Simulation summary

Formula; Space group; Method; Mean Bader charge (Sr) [e]; Mean Bader charge (Cr) [e]; Mean Bader charge (Ir) [e]; Mean Bader charge (P) [e]
SrCrIrP2; I-4m2; DFT-r2SCAN; 1.45; 0.94; -0.70; -0.84